Calculated properties

[a learned potential, on a structure that the potential relaxed and DFT didn't] monoclinic Ga2Gd2PbBaO8 [P21, monoclinic]: V_MLIP (MLIP-relaxed geometry, not DFT-relaxed) = 13.97 Å³ per atom, MLIP formation energy (MLIP-relaxed structure, no DFT relaxation) = -2.786 eV per atom, energy relative to competing phases from a machine-learning potential, on a geometry optimized with the potential but not with DFT = 45 meV/atom
[a learned potential, on a structure that the potential relaxed and DFT didn't] hexagonal OsW2N [P-6m2, hexagonal]: V_MLIP (MLIP-relaxed geometry, not DFT-relaxed) = 12.47 Å³ per atom, MLIP formation energy (MLIP-relaxed structure, no DFT relaxation) = -0.233 eV per atom, energy relative to competing phases from a machine-learning potential, on a geometry optimized with the potential but not with DFT = -44 meV/atom
[a learned potential, on a structure that the potential relaxed and DFT didn't] triclinic Be5LiNOF12 [P1, triclinic]: V_MLIP (MLIP-relaxed geometry, not DFT-relaxed) = 11.60 Å³ per atom, MLIP formation energy (MLIP-relaxed structure, no DFT relaxation) = -3.063 eV per atom, energy relative to competing phases from a machine-learning potential, on a geometry optimized with the potential but not with DFT = 0.0 meV/atom
[a learned potential, on a structure that the potential relaxed and DFT didn't] tetragonal Zr2Te [P4/nmm, tetragonal]: V_MLIP (MLIP-relaxed geometry, not DFT-relaxed) = 24.23 Å³ per atom, MLIP formation energy (MLIP-relaxed structure, no DFT relaxation) = -0.673 eV per atom, energy relative to competing phases from a machine-learning potential, on a geometry optimized with the potential but not with DFT = 85 meV/atom
[a learned potential, on a structure that the potential relaxed and DFT didn't] rhombohedral Zn4MgCa2ON4 [R3m, rhombohedral]: V_MLIP (MLIP-relaxed geometry, not DFT-relaxed) = 11.91 Å³ per atom, MLIP formation energy (MLIP-relaxed structure, no DFT relaxation) = -0.876 eV per atom, energy relative to competing phases from a machine-learning potential, on a geometry optimized with the potential but not with DFT = 66 meV/atom
[a learned potential, on a structure that the potential relaxed and DFT didn't] hexagonal ZrHo3Sb5 [P63/mcm, hexagonal]: V_MLIP (MLIP-relaxed geometry, not DFT-relaxed) = 25.07 Å³ per atom, MLIP formation energy (MLIP-relaxed structure, no DFT relaxation) = -1.006 eV per atom, energy relative to competing phases from a machine-learning potential, on a geometry optimized with the potential but not with DFT = 94 meV/atom
[a learned potential, on a structure that the potential relaxed and DFT didn't] monoclinic Bi4BaO [C2/m, monoclinic]: V_MLIP (MLIP-relaxed geometry, not DFT-relaxed) = 32.15 Å³ per atom, MLIP formation energy (MLIP-relaxed structure, no DFT relaxation) = -0.833 eV per atom, energy relative to competing phases from a machine-learning potential, on a geometry optimized with the potential but not with DFT = 125 meV/atom
[a learned potential, on a structure that the potential relaxed and DFT didn't] cubic Zr6Ca2CN7 [Fm-3m, cubic]: V_MLIP (MLIP-relaxed geometry, not DFT-relaxed) = 12.37 Å³ per atom, MLIP formation energy (MLIP-relaxed structure, no DFT relaxation) = -1.642 eV per atom, energy relative to competing phases from a machine-learning potential, on a geometry optimized with the potential but not with DFT = 59 meV/atom
[a learned potential, on a structure that the potential relaxed and DFT didn't] orthorhombic Be3FeB2 [Imm2, orthorhombic]: V_MLIP (MLIP-relaxed geometry, not DFT-relaxed) = 6.90 Å³ per atom, MLIP formation energy (MLIP-relaxed structure, no DFT relaxation) = -0.165 eV per atom, energy relative to competing phases from a machine-learning potential, on a geometry optimized with the potential but not with DFT = -2 meV/atom
[a learned potential, on a structure that the potential relaxed and DFT didn't] monoclinic B2CO2F6 [C2/m, monoclinic]: V_MLIP (MLIP-relaxed geometry, not DFT-relaxed) = 13.82 Å³ per atom, MLIP formation energy (MLIP-relaxed structure, no DFT relaxation) = -2.592 eV per atom, energy relative to competing phases from a machine-learning potential, on a geometry optimized with the potential but not with DFT = 14 meV/atom
[a learned potential, on a structure that the potential relaxed and DFT didn't] orthorhombic Ta3CaO6 [Immm, orthorhombic]: V_MLIP (MLIP-relaxed geometry, not DFT-relaxed) = 11.89 Å³ per atom, MLIP formation energy (MLIP-relaxed structure, no DFT relaxation) = -2.957 eV per atom, energy relative to competing phases from a machine-learning potential, on a geometry optimized with the potential but not with DFT = 20 meV/atom
[a learned potential, on a structure that the potential relaxed and DFT didn't] rhombohedral In4O3 [R-3m, rhombohedral]: V_MLIP (MLIP-relaxed geometry, not DFT-relaxed) = 17.30 Å³ per atom, MLIP formation energy (MLIP-relaxed structure, no DFT relaxation) = -1.170 eV per atom, energy relative to competing phases from a machine-learning potential, on a geometry optimized with the potential but not with DFT = 200 meV/atom
[a learned potential, on a structure that the potential relaxed and DFT didn't] Ru2BeSi [Fm-3m]: V_MLIP (MLIP-relaxed geometry, not DFT-relaxed) = 11.42 Å³ per atom, MLIP formation energy (MLIP-relaxed structure, no DFT relaxation) = -0.531 eV per atom, energy relative to competing phases from a machine-learning potential, on a geometry optimized with the potential but not with DFT = -11 meV/atom
[a learned potential, on a structure that the potential relaxed and DFT didn't] cubic AuBa2P [Fm-3m, cubic]: V_MLIP (MLIP-relaxed geometry, not DFT-relaxed) = 29.57 Å³ per atom, MLIP formation energy (MLIP-relaxed structure, no DFT relaxation) = -0.968 eV per atom, energy relative to competing phases from a machine-learning potential, on a geometry optimized with the potential but not with DFT = 44 meV/atom
[a learned potential, on a structure that the potential relaxed and DFT didn't] SnCl3 [R-3]: V_MLIP (MLIP-relaxed geometry, not DFT-relaxed) = 26.19 Å³ per atom, MLIP formation energy (MLIP-relaxed structure, no DFT relaxation) = -1.109 eV per atom, energy relative to competing phases from a machine-learning potential, on a geometry optimized with the potential but not with DFT = 41 meV/atom
[a learned potential, on a structure that the potential relaxed and DFT didn't] TaNi2Te [Pmma]: V_MLIP (MLIP-relaxed geometry, not DFT-relaxed) = 19.43 Å³ per atom, MLIP formation energy (MLIP-relaxed structure, no DFT relaxation) = 0.074 eV per atom, energy relative to competing phases from a machine-learning potential, on a geometry optimized with the potential but not with DFT = 470 meV/atom